Computed values

(10-10) surface of AlN with one NH2 group bound to each outermost aluminum atom and one hydrogen atom to each outermost nitrogen atom, surface N atom (bonded to 2 H and Al, and to Al of the adsorbate; donating an H bond to N; level with the adsorbate-free surface's top heavy atom) beside the adsorbed product of the step N-H* + N-AlMe2* → (N)2AlMe* + CH4 (earlier: AlMe3 monomer binds at N-H and loses Me as CH4), coverage 1.08 per nm² by r2SCAN on r2SCAN+rVV10 geometries (remark: the product may have lower forms) => Q_Bader of N (ground state) -1.75 e, Bader charge on N in the core-hole state, including the charge of the hole -1.48 e
hydroxylated monoclinic ZrO2(-111), with 4.5 bridging OH per nm², reaction [C4H9S]* + Ru(EtCp)2 → EtCp* + [C4H9S]Ru(EtCp)* (Ru(EtCp)2 = bis(ethylcyclopentadienyl)ruthenium) at a full inhibitor layer of butanethiol (bound by BuSH + OH* → C4H9S* + H2O; 3.0 per nm²), less one molecule per cell,, 1.33 nm² cell by HSE06-D3(BJ)//r2SCAN+rVV10 (remark: not checked against measurements) => energy of the adsorbed products relative to the separated reactants 0.65 eV
a-InGaZnO4 at a low density of 4.75 g/cm³, Zn atom (bonded to 4 O; 2.63 Å from the defect) at interstitial H (charge -1; as a hydroxyl; nearest metals Ga at 2.4 Å, Zn at 2.6 Å, In at 2.6 Å, Ga at 3.0 Å and Ga at 3.1 Å) by LAK on r2SCAN geometries (remark: such values missed their lab check; a learned potential made the glass; metals trap two of the electrons, and in HSE06 such forms are almost never as stable as charge +1; includes a lasting rearrangement of the glass) => ⁶⁷Zn quadrupole coupling constant (C_Q) 52.7 MHz
TiF4/H(1 ML, fcc)/Ru(0001), coverage 0.99 per nm², intact by r2SCAN+rVV10 => net QTAIM charge of the adsorbate -0.05 e, change in work function on adsorption (ΔΦ) 0.04 eV
a-InGaZnO (In:Ga:Zn = 1:1:2), O atom (bonded to 2 In, 1 Ga and 1 Zn; to 1 In, 1 Ga and 1 Zn without the defect; 2.96 Å from the defect) at an O vacancy holding two H (charge 0; as two H on metals; the missing O was bonded to 1 In, 1 Ga and 2 Zn; nearest metals In at 1.9 Å, Zn at 2.4 Å, Zn at 2.4 Å, Ga at 2.7 Å and Zn at 3.4 Å) by HSE06 on r2SCAN geometries (remark: such values missed their lab check; a learned potential made the glass; includes a lasting rearrangement of the glass) => C_Q (e²qQ/h) of ¹⁷O 1.65 MHz
gas-phase silylation reaction Zn(C2H5)2 + SiHCl3 → Zn(SiCl3)(C2H5) + C2H6 by transition-state theory with Eckart tunneling on r2SCAN-D4//ωB97X-D3(BJ) (remark: not checked against measurements) => log10 of the high-pressure-limit rate constant (cm³ molecule⁻¹ s⁻¹) at 100 °C -31.0, log10 of the high-pressure-limit rate constant (cm³ molecule⁻¹ s⁻¹) at 200 °C -27.7, log10 of the high-pressure-limit rate constant (cm³ molecule⁻¹ s⁻¹) at 300 °C -25.5, log10 of the high-pressure-limit rate constant (cm³ molecule⁻¹ s⁻¹) at 400 °C -23.9
clean Y2O3(111) slab with the bixbyite structure, top Y atom (originally bonded to 5 O) carrying 2 hfac (the surface has 2 H on its O atoms), 1.94 nm² cell by r2SCAN+rVV10 (remark: a state may be metastable) => Bader charge on Y 2.24 e, sum of the Bader charges of the ligands -1.86 e, distance the Y atom is displaced outwards 0.10 angstrom, smallest bond length linking the yttrium atom to the surface 2.19 angstrom, remaining surface coordination of the Y atom, ligands excluded 5
the gas-phase reaction CHCCHCHCHO → CHCCHCHCO + H by ωB97M(2)//PBE0-D3(BJ) => molar enthalpy of reaction at 298 K 348.1 kJ/mol
one Bi atom on free-standing monolayer 1T-ZrS2 with two S vacancies, one in each face and as close as they can be, where it lands by r2SCAN+rVV10 (remark: this method missed its lab check) => atom–sheet distance, measured from the sheet's mid-plane 2.04 angstrom
gaseous CoOCl2, name: dichlorooxocobalt by ωB97M-V//ωB97X-D3(BJ) (remark: not checked against measurements; spin-contaminated) => vertical electron detachment energy of the anion 5.04 eV
tetragonal (P42/nmc) Hf0.5Zr0.5O2 with Ga on 3.12% of the cation sites and Ta on 3.12% of the cation sites, stress-free, one quasi-random Hf15Zr15GaTaO64 cell by HSE (remark: not checked against measurements) => calculated bandgap energy (counting any defect levels) 5.65 eV
an isolated pair of neutral Se and Sb atoms, lowest electronic state found, head-on collision, by centre-of-mass energy by scalar-relativistic Hartree-Fock (remark: not checked against measurements) => turning-point distance for a collision energy of 1 eV 2.012 angstrom, turning-point distance for a collision energy of 3 eV 1.898 angstrom, turning-point distance for a collision energy of 10 eV 1.703 angstrom, turning-point distance for a collision energy of 30 eV 1.466 angstrom, turning-point distance for a collision energy of 100 eV 1.168 angstrom, turning-point distance for a collision energy of 300 eV 0.917 angstrom
OH-terminated a-WO3 (4.1 OH/nm²) as a model for tungsten native oxide, HfCl4 adsorbed on a full inhibitor layer of acetic acid (bound by AcOH + OH* → C2H3O2* + H2O; 3.4 per nm²), 1.46 nm² cell, gas at 10 Pa by transition-state theory on ωB97M-V//r2SCAN+rVV10 (remark: not checked against measurements; one patch of a glass that a learned potential made; with estimated vibrations) => log10 of the equilibrium fractional coverage of the molecular (non-dissociated) precursor state at 250 °C, ignoring its reactions -0.2
CH2NH2(a) → CH2(a) + NH2(a) on the iridium (111) surface by rev-vdW-DF2 (remark: not checked against measurements) => reaction energy relative to isolated adsorbed species, without coadsorbate interactions 0.31 eV
the gas-phase protolysis Pt(MeCp)(CH3)3 + CH3CH(CH3)OH → Pt(CH3CH(CH3)O)(MeCp)(CH3)2 + CH4 by PW6B95-D3(BJ)//ωB97X-D3(BJ) (remark: the same calculation in ωB97M-V missed its lab check on activation energies) => 298 K activation enthalpy for the singlet channel measured from the separated-reactant asymptote 180.1 kJ/mol
gaseous SbBr3, name: antimony tribromide by ωB97X-D3(BJ) => center-to-ligand Sb-Br separation 2.469 angstrom, Br-Sb-Br bond angle (min.) 97 °, max. bond angle Br-Sb-Br 98 °